formula, case, functional, remark, result
"Si(100)-(2×1), with one F on each dimer atom", "etch step (*Ge)2(*GeF)SiF → the surface without it + SiF2(g) (SiF2 leaving, with its neighbour's F; Ge in place of three of the site's Si neighbours), 1.18 nm² cell", r2SCAN+rVV10, this method missed its lab check on barriers; for the first to leave a perfect terrace; the products lie above the transition state; the saddle covers only part of the step, "E_a 2.51 eV; max_(i<j) (E_j − E_i) along the reaction path, including desorption 3.16 eV"
H-covered Si(001)-2×1, "reaction SiH3CH3(g) + H* → SiH2CH3* + H2(g) (exchange with a surface group; the two bonds swap partners) at a surface Ge atom next to Si, 2.36 nm² cell", HSE06-D3(BJ)//r2SCAN+rVV10, not checked against measurements, "reaction barrier with respect to the adsorbed initial state 2.05 eV; E_TS relative to the separated reactants 1.70 eV; effective activation barrier E_eff (maximum height of any state above any preceding state, desorption included) 2.05 eV"
otherwise H-passivated Ge(001)-2×1 surface, "reaction SnH4(g) → SnH3* + H* (dissociative adsorption) at the two atoms of one dimer (bare Ge and bare Ge), 2.56 nm² cell", HSE06-D3(BJ)//r2SCAN+rVV10 with a ωB97M-V cluster correction, r2SCAN+rVV10 missed its lab check on barriers, "energy barrier measured from the adsorbed state 0.37 eV; transition state energy with respect to the isolated reactants -0.27 eV; ΔE‡_rev 1.90 eV; overall activation energy, largest rise from any state to a later one 0.37 eV"
amorphous Al2O3 surface bearing 7.2 OH groups per nm², "reaction O-H* + Mo(PhEt)2 → O-Mo(PhEt)(PhEt·H)* (Mo(PhEt)2 = bis(ethylbenzene)molybdenum), 2.22 nm² cell", HSE06-D3(BJ)//r2SCAN+rVV10, r2SCAN+rVV10 missed its lab check on barriers; a lower path may exist; one patch of a glass that a learned potential made; other bonds change too; the slab has a lower form, reaction barrier from the adsorbed state 1.63 eV; TS energy relative to separated reactants 0.36 eV
hydroxylated α-quartz SiO2(0001) (9.7 geminal silanols/nm²), "etch step (*O)2SiF2 + H2S(g) → (*O)SiF2(SH) + *OH (H2S breaking the Si-O back bond), 1.44 nm² cell", HSE06-D3(BJ)//r2SCAN+rVV10, r2SCAN+rVV10 missed its lab check on barriers; a higher saddle may lie on the way, "activation energy E_a with respect to the adsorbed reactant state 2.10 eV; barrier height relative to the separated reactants 1.58 eV; backward activation energy E_a,b 1.19 eV"
amorphous MoO3 with 4.1 OH per nm² (a model of molybdenum's native oxide), "reaction butanal → butanal* (bound by its C and its O), 1.46 nm² cell", rev-vdW-DF2//r2SCAN+rVV10, r2SCAN+rVV10 missed its lab check on barriers; a lower path may exist; one patch of a glass that a learned potential made, reaction barrier from the adsorbed state 1.11 eV; TS energy relative to separated reactants 0.13 eV
a-Hf2Si2O5N2, "reaction Hf-N + NH3 → Hf-NH2 + H-N of one molecule with one Hf-N bond, at one 2.01 Å bond picked for a low transition state and for a low product, with the attacked Hf bonded to 4 O and 2 N, and the leaving N to 2 Si and 1 Hf at angles of 121° and 138° to the bond", PBE0-D3(BJ) on r2SCAN+rVV10 geometries, "barely checked against measurements; a learned potential made the glass; other bonds change too; probably about 0.2 eV too low, to judge by coupled cluster on molecules; the search is unsure in glasses with a metal; includes the molecule's move from another atom, where it may react more easily; the attacked bond doesn't fully break; a higher saddle may lie on the way", reaction barrier measured from the molecule's most stable state beside the bond 1.17 eV
bare amorphous InGaZnO4, "etch step *In + *OH + HBr(g) → *In-Br + H2O(g) (HBr turning OH into H2O, with its Br going to In; once the site has reacted with 1 HBr), 1.16 nm² cell", rev-vdW-DF2//r2SCAN+rVV10, not checked against measurements; one patch of a glass that a learned potential made; the reference surface relaxed to a lower form, energy barrier from the adsorbed state 0.36 eV; TS energy relative to separated reactants -0.26 eV
clean (111) facet of Cu, "reaction 2 CH3SO3* → C2H6SO3* + SO3* at a full inhibitor layer of methanesulfonic acid (bound by MeSO3H → CH3SO3* + ½ H2; 5.4 per nm²), 1.48 nm² cell", rev-vdW-DF2//r2SCAN+rVV10, r2SCAN+rVV10 missed its lab check on layers' densities and losses, E_a 1.80 eV
unpassivated Ru(0001) surface, "reaction AlMe2(OiPr) → AlMe(OiPr)* + Me* (dissociative adsorption), 1.01 nm² cell", r2SCAN+rVV10, this method missed its lab check on barriers; no saddle was found, barrier height with respect to the start of the path 0.00 eV
"amorphous HfO2 with 6.7 OH per nm², carrying the product of O-H* + RuO4 → O-RuO3(OH)*", "reaction RuO3(OH)* + H2 → (RuO3(OH)·H2)* (with its H-H bond parted), 1.19 nm² cell", r2SCAN+rVV10, not checked against measurements; one patch of a glass that a learned potential made, "reaction barrier from the adsorbed state 0.25 eV; TS energy relative to separated reactants 0.12 eV; final-state energy with products adsorbed, relative to reactants at infinite separation -3.49 eV"
clean (110) facet of Mo, "reaction BuPO3H2 → PC4H11O2* + O* (BuPO3H2 = butylphosphonic acid), 1.12 nm² cell", RPBE//r2SCAN+rVV10, r2SCAN+rVV10 missed its lab check on barriers, reaction barrier from the adsorbed state 0.73 eV; TS energy relative to separated reactants 0.41 eV
unpassivated W(110) surface, "reaction C5H5* + H* → CpH (ligand's removal by adsorbed hydrogen; following CpH → C5H5* + H*), 1.13 nm² cell", RPBE//r2SCAN+rVV10, not checked against measurements, "E_a 0.91 eV; reverse barrier height with respect to the products in their adsorbed state 0.16 eV; ΔE‡_overall, largest rise from any state to a subsequent one, desorption step included 1.75 eV"
amorphous TiO2 surface bearing 4.1 OH groups per nm², "reaction Ru(PhEt)(Et-chd) → Ru(PhEt)* + Et-chd (Ru(PhEt)(Et-chd) = (1-ethyl-1,4-cyclohexadiene)(ethylbenzene)ruthenium), 1.46 nm² cell", HSE06-D3(BJ)//r2SCAN+rVV10, "r2SCAN+rVV10 missed its lab check on barriers; a higher saddle may lie on the way; a lower path may exist; crowded by its periodic images; its electronic state is in doubt; may be too low, as electrons probably enter the slab's coarsely sampled conduction band; one patch of a glass that a learned potential made", reaction barrier from the adsorbed state 1.53 eV
bare TiN(100) slab, "reaction IMe → C5H7N2* + H* (by C-H scission, with the H going to the surface's N; IMe = 1,3-dimethylimidazol-2-ylidene), 1.16 nm² cell", r2SCAN+rVV10, this method missed its lab check on barriers, reaction barrier from the adsorbed state 1.00 eV; TS energy relative to separated reactants -0.58 eV
a-Si:H with C_H = 10 at.% (simulation cell: H12Si108), "reaction Si-Si + H2 → Si-H + H-Si of one molecule with one Si-Si bond, at one 2.36 Å bond picked as typical, with the attacked Si bonded to 4 Si, and the leaving Si to 4 Si at angles of 88°, 102° and 111° to the bond", r2SCAN+rVV10, "barely checked against measurements; a learned potential made the glass; other bonds change too; probably about 0.2 eV too low, to judge by coupled cluster on molecules", reaction barrier measured from the molecule's most stable state beside the bond 1.55 eV
Co(0001)-(1×1)-H with H in fcc sites, "reaction BuSH → SBu* + H* (by S-H scission; BuSH = butanethiol), 0.84 nm² cell", optB88-vdW//r2SCAN+rVV10, r2SCAN+rVV10 missed its lab check on barriers, reaction barrier from the adsorbed state 1.05 eV; TS energy relative to separated reactants 0.36 eV
"fluorinated monoclinic ZrO2(-111), with 18.0 F per nm²", "ligand transfer F* + Si(CH3)4 → CH3* + SiF(CH3)3, which hands CH3 to a top Zr atom (originally bonded to 5 F and 3 O), 1.33 nm² cell", HSE06-D3(BJ)//r2SCAN+rVV10, "r2SCAN+rVV10 missed its lab check on barriers; a higher saddle may lie on the way; a lower path may exist; other bonds change too; the starting site has a lower form; the surface is metastable, as it has a lower form", energy barrier from the adsorbed state 1.58 eV; TS energy relative to separated reactants 1.08 eV; energy barrier of the back reaction from the adsorbed products 1.06 eV
amorphous Si3N4 with 4.3 NH2 and 4.3 NH per nm², "reaction B2H6 → B2H6* (in which its B-H bond parts), 1.16 nm² cell", r2SCAN+rVV10, this method missed its lab check on barriers; its edge-sharing tetrahedra may be unusually reactive; one patch of a glass that a learned potential made; the slab has a lower form, reaction barrier from the adsorbed state 0.10 eV; TS energy relative to separated reactants -0.29 eV
H-saturated 4H-SiC(0001), "reaction CH4(g) + H* → CH3* + H2(g) (exchange with a surface group; the two bonds swap partners) at a surface Si atom, 0.98 nm² cell", ωB97M-V//r2SCAN+rVV10, not checked against measurements, "energy barrier measured from the adsorbed state 3.59 eV; transition state energy with respect to the isolated reactants 3.48 eV; reverse barrier height with respect to the products in their adsorbed state 3.39 eV; ΔE‡_overall, largest rise from any state to a subsequent one, desorption step included 3.59 eV"